a-InGaZnO4 cooled at a rate of 3 × 10¹² K/s, 18 non-hydroxyl O atoms (those within 4 Å of the defect) at an O vacancy holding two H (charge +2; as one H on metal and a hydroxyl; the missing O was bonded to 2 In and 1 Zn; nearest metals In at 2.1 Å, Zn at 2.1 Å, In at 2.2 Å, Ga at 2.9 Å and Zn at 3.4 Å) by r²SCAN (remark: not checked against measurements; a learned potential made the glass; without the cell's charged background, about 0.2 eV higher per unit of positive charge) => average initial-state O 1s core-level binding energy shift relative to the same atoms in the defect-free structure 0.18 eV
amorphous gallium zinc oxide with an atomic Ga:Zn ratio of 1:2, 10 O atoms (those within 4 Å of the defect) at an O vacancy (charge +2; the missing O was bonded to 2 Ga and 2 Zn; nearest metals Zn at 1.6 Å, Zn at 2.1 Å, Ga at 2.4 Å, Ga at 2.9 Å and Zn at 3.1 Å) by r²SCAN (remark: not checked against measurements; a learned potential made the glass; includes a lasting rearrangement of the glass; without the cell's charged background, about 0.2 eV higher per unit of positive charge) => average initial-state O 1s core-level binding energy shift relative to the same atoms in the defect-free structure 0.10 eV
amorphous In-Ga-Zn oxide (In:Ga:Zn = 2:1:1), 11 O atoms (those within 4 Å of the defect) at an O vacancy holding one H (charge +1; as H on metal; the missing O was bonded to 1 Ga and 2 Zn; nearest metals Ga at 1.9 Å, Zn at 2.0 Å, Zn at 2.8 Å, Zn at 3.0 Å and Zn at 3.3 Å) by r²SCAN (remark: not checked against measurements; a learned potential made the glass; without the cell's charged background, about 0.2 eV higher per unit of positive charge) => average initial-state O 1s core-level binding energy shift relative to the same atoms in the defect-free structure 0.10 eV